Simulation summary

Cs₂CoMnS₄ [Fddd]; r²SCAN+rVV10; mean net atomic charge of Cs from Bader analysis: 0.82 e; mean net atomic charge of Co from Bader analysis: 0.87 e; mean net atomic charge of Mn from Bader analysis: 1.15 e; mean net atomic charge of S from Bader analysis: -0.92 e
Ti5Nb [Cmmm]; r2SCAN; formation energy per atom: 0.07 eV atom⁻¹
Pd6SnSbTe [I4mm], 119Sn Mössbauer spectrum; r2SCAN; isomer shift at Sn nuclei (CaSnO₃ or SnO₂ standard): 1.60 mm/s; Mössbauer quadrupole splitting of tin: 0.14 mm/s; principal component of the electric field gradient at the tin site: -1.66 ×10²¹ V/m²; EFG asymmetry parameter η at the Sn site: 0.00
DyPd₂Ge [Pnma]; r2SCAN; optical reflectivity R at 450 nm: 46 %; optical reflectivity R at 550 nm: 54 %; optical reflectivity R at 633 nm: 54 %; optical reflectivity R at 650 nm: 54 %
Eu2Ni2Al3 [C2/m]; r2SCAN; mean net atomic charge of Eu from Bader analysis: 1.12 e; mean net atomic charge of Ni from Bader analysis: -2.29 e; mean net atomic charge of Al from Bader analysis: 0.79 e
RbTlPaBr6 [P-31c]; r²SCAN+rVV10; closest Pa–Br contact distance: 2.81 Å; closest Tl–Br contact distance: 3.30 Å; closest Rb–Br contact distance: 3.41 Å
Sc4AlC2S [P-6m2]; r2SCAN; avg. Im ε_inter for λ from 800 to 2500 nm: 13
Zn₂Ga₈Sn [Cmmm]; r2SCAN; wavelength of the reflectance dip: 430 nm; minimum reflectance of the dip: 74 %